Calculated properties

CuAlNBr in I2$_{1}$2$_{1}$2$_{1}$ / PET-MAD-S 1.6 (machine-learned potential) / formation energy per atom -0.66 eV per atom
Pb$_{4}$SnTe$_{5}$ in I4/mmm / GGA-PBE / lowest optical phonon frequency at Γ (imaginary shown as negative) -39.79 cm^-1
LiInTaP$_{3}$ in Ama2 / GGA-PBEsol / cell volume per atom 22.0 Å³/atom
silver bismuth diselenide (AgBiSe$_{2}$) in I4$_{1}$/amd / revPBE+D3(BJ) / formation energy per atom -0.22 eV per atom [expt.: AgBiSe2 (P-3m1): formation enthalpy = -94.1 kJ/mol (298 K, EMF)]
FeCoMnNi in Pmmm / GGA-PBEsol / lattice parameter along the a axis 3.453 Å / b lattice parameter 3.455 Å / c lattice constant 3.476 Å / volumetric mass density 9.147 g/cm3 / average nearest-neighbor distance 2.442 Å / shortest Co–neighbor distance in the first coordination shell 2.442 Å
L10 NiAu, magnetic moments reversed on every other (100) plane / r²SCAN+rVV10 (remark: doubtful) / N(E) within ~0.4 eV of E$_{F}$ 1.074 states/eV per atom
PbSnSTe in C2/m, uniaxial strain ε = +0.5% along [010] / PET-MAD-S 1.6 (machine-learned potential) / cell volume per atom 29.7 Å³/atom
Ga$_{8}$Te$_{2}$Se$_{5}$S in P3m1, -1.5% strain along [11$\bar{2}$0], no Poisson relaxation / GLLB-SC / calculated bandgap 0.68 eV
Mn$_{2}$SSe in C222 / GGA-PBE / electron effective mass m* 1.19 m0
Cu$_{2}$GaInO$_{4}$ in P$\bar{3}$m1 / PBEsol0 / calculated bandgap 2.52 eV
CaTi$_{2}$SnO$_{6}$ in Fm$\bar{3}$m / GGA-PBE (remark: doubtful) / orientationally averaged effective hole mass (harmonic average) 0.692 m0
niobium hemicarbide (Nb$_{2}$C) in P$\bar{3}$m1, under biaxial strain of +1% in the (0001) plane / GGA-PBEsol (remark: without LO-TO splitting) / highest optical phonon frequency at Γ 619 cm^-1